Simulation summary

Within rev-vdW-DF2, AsSeBr (P3m1) (on the lattice of AsSeCl) is found to have a mean distance to the nearest neighbour of 2.676 Å and a mean distance from the Br site to its 3 nearest neighbours of 2.833 Å.
Within PBEsol, InAlSb2 (R3m) (-0.8% uniaxial strain along [11-20]) is found to have a volume of 32 Å³/atom.
Within TM, Ti₄O (titanium oxide) (Pm3̄m) is found to have a volume of 14 Å³/atom.
Ag₃SbS₂Te₂ (C2) was studied in PET-OMAD-S (machine-learned potential), where its shear modulus (Hill average) equals 11.81 GPa, its Young's modulus (Hill average) equals 32.62 GPa, its highest zone-centre vibration of the computed cell equals 307.7 cm⁻¹, its Poisson's ratio (Hill average) equals 0.381, its longitudinal speed of sound in a polycrystal equals 3.242 km/s and its transverse speed of sound in a polycrystal equals 1.421 km/s.
When MgSiO3 (enstatite, Pbca) is measured, the static permittivity is 8.23 (natural mineral). akimotoite (MgSiO₃) was studied in PBEsol, where its static permittivity equals 10.
In₃AlPSb₃ (R3m) was studied in MACE-MPA-0 (machine-learned potential), where its lowest optical phonon at the zone centre (negative if imaginary) equals 31.62 cm⁻¹.
Within MACE-MPA-0 (machine-learned potential), Hf2CrN3 (Immm) (-1.5% biaxial strain in the (001) plane) is found to have a volume of 11 Å³/atom.
Within AM05, Tl₂Na₂TiTe₄ (thallium sodium titanium telluride) (C222) is found to have a theoretical band gap of 1.2 eV.
Within r2SCAN, LaZnSi (P63/mmc) is found to have a density of states within about 0.2 eV of the Fermi level of 0.635 states/eV per atom, a Drude plasma energy (mean over directions) of 3.425 eV, a Drude plasma energy (in the basal plane) of 3.700 eV, a Drude plasma energy (along c) of 2.792 eV, a resistivity times mean free path, ρλ (mean over directions) of 17.40 10⁻¹⁶ Ω m² and a resistivity times mean free path, ρλ (in the basal plane) of 15.75 10⁻¹⁶ Ω m².
LiMgPdSn-type VFeCoSi was studied in SevenNet-l3i5 (machine-learned potential), where its energy of formation equals -0.5 eV/atom.
Hg3Mn3Se4Te2 (P3m1) was studied in PBEsol (remark: not the ground state), where its energy of formation equals -0.1 eV/atom.
Within HSE06, the La-Mg-Ag compound LaMgAg (I4/mmm) is found to have a theoretical band gap of 0.0 eV.